The (110) surface of LaUAs2 (P4/mmm) (11.8 Å film) was studied in MGGAC, where its density of states within about 0.2 eV of the Fermi energy equals 0.295 states/eV per atom, its spin polarisation near the Fermi level equals 59.56 % and its maximum local spin moment equals 2.734 μ_B.
Within DFT (LDA), HfZr2S3Te3 (P1, No. 1) (remark: doubtful: it includes the strain energy of another functional's geometry) is found to have an E_f of -1.2 eV/atom.